Simulation summary

- Sr2FeNpO6 [P21/c]: r²SCAN+U net moment 0.50 μB/atom
- KAgHfCl6 [P-31c]: r²SCAN+rVV10 band centre from the valence band top (filled shells, Cl 3p) -2.58 eV
- PdCuGa [P3m1]: r²SCAN volume 13.6 Å³/atom
- SrCuP2O7 [P21/c]: r²SCAN mean Bader basin volume (Sr) 16.7 Å³, mean Bader basin volume (Cu) 10.2 Å³, mean Bader basin volume (P) 2.8 Å³, mean Bader basin volume (O) 14.9 Å³